DFT results

With r²SCAN+rVV10, we obtain for indium(III) antimonide-I an average Bader charge of In of 0.53 e and an average Bader charge of Sb of -0.53 e. Calculations on Mg5AuIn2 (Pbam) with r2SCAN meta-GGA yield an average Bader charge of Mg of 1.46 e, an average Bader charge of Au of -2.79 e and an average Bader charge of In of -2.25 e.